| formula | space group | method | result |
|---|---|---|---|
| MgCdSeTe | R3m | PET-MAD-S 1.6 (machine-learned potential) | C<sub>44</sub> 13.85 GPa; ν<sub>H</sub> 0.339; speed of sound (longitudinal, polycrystalline) 3.674 km/s; shear sound speed (polycrystalline) 1.812 km/s; Debye temperature Θ<sub>D</sub> from the average sound velocity 193.3 K |
| TmAgTe₂ | R3̄m, No. 166 | MACE-MPA-0 (machine-learned potential) | C<sub>44</sub> 3.32 GPa; ν<sub>H</sub> 0.399 |